{"compound": "orthorhombic ZnSn₃O₄", "space_group": "Pmm2", "system": "two-dimensional structure, 2 layers thick", "method": "LDA", "conduction-band effective mass [m0]": 0.77}
{"compound": "SnPtS4", "space_group": "C2/m", "system": "sheet, 1 layer", "method": "PBE+D3(BJ)", "conduction-band effective mass [m0]": 0.53}
{"compound": "beta-GaS", "space_group": "P6₃/mmc", "system": "two-dimensional structure, 1 ML", "method": "LDA", "remark": "doubtful", "conduction-band effective mass [m0]": 0.21}
{"compound": "monoclinic ZnCd₃SeSTe₂", "space_group": "Cm", "method": "PBE+D4", "conduction-band effective mass [m0]": 0.07}
{"compound": "ScZnAlO4", "space_group": "R3m", "method": "PBE+U", "conduction-band effective mass [m0]": 0.41}
{"compound": "monoclinic ZrSiN₂O", "space_group": "Cm", "method": "LDA", "conduction-band effective mass [m0]": 1.05}
{"compound": "trigonal Al₃In₂ScN₆", "space_group": "P31m", "method": "PBEsol", "conduction-band effective mass [m0]": 0.30}
{"compound": "cubic OsCaSrH₆", "space_group": "F4̄3m", "method": "PW91", "conduction-band effective mass [m0]": 0.74}
{"compound": "Ba2Sr3Ta2Nb2O15", "space_group": "P3m1", "method": "vdW-DF", "conduction-band effective mass [m0]": 0.80}
{"compound": "Sc3Al2N5", "space_group": "Immm", "method": "PBEsol", "conduction-band effective mass [m0]": 0.32}
{"compound": "monoclinic Ga₂BP₃", "space_group": "Pm", "method": "PW91", "conduction-band effective mass [m0]": 0.31}
{"compound": "PbZnCl₆", "system": "two-dimensional structure", "method": "LDA", "remark": "doubtful: the result may have an error that comes from the set-up or the analysis", "conduction-band effective mass [m0]": 1.63}
{"compound": "monoclinic TiZrP₂Cl₂", "space_group": "Pm", "method": "r2SCAN+D3(BJ)", "remark": "doubtful", "conduction-band effective mass [m0]": 1.67}
{"compound": "monoclinic PtSnS₂Se₂", "space_group": "Pm", "system": "two-dimensional structure, 1 ML", "method": "LDA", "conduction-band effective mass [m0]": 0.47}
{"compound": "trigonal Sc₂Ge₂S₅", "space_group": "P3̄m1", "method": "GLLB-SC", "conduction-band effective mass [m0]": 0.41}
{"compound": "2H-WS₂", "system": "two-dimensional structure, 3 layers thick", "method": "rev-vdW-DF2", "conduction-band effective mass [m0]": 0.58}
{"compound": "Mg8ZnCdO10", "space_group": "C2/m", "method": "SCAN", "conduction-band effective mass [m0]": 0.35}
{"compound": "W2S3Se", "space_group": "Cm", "method": "PBE+D3(BJ)", "remark": "doubtful", "conduction-band effective mass [m0]": 0.50}
{"compound": "tetragonal KNaHCl", "space_group": "I4̄m2", "method": "PBEsol", "conduction-band effective mass [m0]": 0.79}
{"compound": "Ba4SnPb3S8", "space_group": "P1", "method": "r2SCAN", "conduction-band effective mass [m0]": 0.38}
{"compound": "monoclinic ZrHfSi₂C₄", "space_group": "Cm", "method": "PBEsol", "conduction-band effective mass [m0]": 0.69}
{"compound": "MoSeTe", "space_group": "P-3m1", "system": "sheet, 2 layers", "method": "RPBE", "conduction-band effective mass [m0]": 0.59}
{"compound": "PbFCl-type CaFCl", "method": "PBE+D4", "conduction-band effective mass [m0]": 0.71}
{"compound": "Na5InSe2S2", "space_group": "P21", "method": "PBE", "conduction-band effective mass [m0]": 0.25}
{"compound": "tetragonal TiZrCaPbO₆", "space_group": "I4̄", "method": "mBJ", "remark": "doubtful", "conduction-band effective mass [m0]": 1.28}
{"compound": "SnSiO4", "space_group": "Cmmm", "method": "PBEsol", "conduction-band effective mass [m0]": 0.27}
{"compound": "orthorhombic Ba₂RbCsI₆", "space_group": "Pmn2₁", "method": "PBEsol", "conduction-band effective mass [m0]": 0.96}
{"compound": "rhombohedral BiSbSeTe₂", "space_group": "R3m", "method": "PBE+D3(BJ)", "remark": "doubtful: the gap is so narrow that the bands may be inverted", "conduction-band effective mass [m0]": 0.11}
{"compound": "monoclinic Zn₂GeSiN₄", "space_group": "Pc", "method": "GLLB-SC", "conduction-band effective mass [m0]": 0.25}
{"compound": "orthorhombic Ga₅P₂As₃", "space_group": "Imm2", "method": "PBEsol", "conduction-band effective mass [m0]": 0.06}
{"compound": "In3SbS4", "space_group": "I-43m", "method": "AM05", "remark": "doubtful: the gap is so narrow that the bands may be inverted", "conduction-band effective mass [m0]": 0.29}
{"compound": "monoclinic Al₈In₂P₅Sb₂As₃", "space_group": "Cm", "method": "r2SCAN", "conduction-band effective mass [m0]": 0.34}